Calculated properties

Compound	Space group	System	Method	Quadrupole coupling constant CQ(²⁷Al) [MHz]	Voronoi atomic spin population ρ [electrons]
wurtzite AlN	P63mc, hexagonal	Sc–Li defect pair (ScAl–LiAl), charge +1, spin 3/2, about Cs symmetry, nucleus: Al with 4 N at 1.87 to 1.89 Å, 3.81 Å from the atom with the most spin, mean of 2 alike	PBEsol on HSE06 geometries	2.86	0.001